Calculated properties

O at an interstitial site in a-InGaZnO4, q = -1, d(O–Ga) = 1.84 Å, d(O–Zn) = 1.95, 1.95 Å
functional: r²SCAN
remark: a learned potential made the glass
Bader charge of that O: -1.21 e

H interstitial in 3:1:2 (In:Sn:Zn) amorphous In-Sn-Zn oxide, realization no. 1 of the 145-atom cell
functional: HSE06 (relaxed in HSE06) + transition-state theory with r2SCAN prefactors
remark: a learned potential made the glass; the activation energy is too high, to judge by measurements
log10 of the defect's diffusivity in cm²/s (charge +1, at 100 °C): -17.9
log10 of the defect's diffusivity in cm²/s (charge +1, at 200 °C): -14.7
log10 of the defect's diffusivity in cm²/s (charge +1, at 300 °C): -12.5
log10 of the defect's diffusivity in cm²/s (charge +1, at 400 °C): -10.9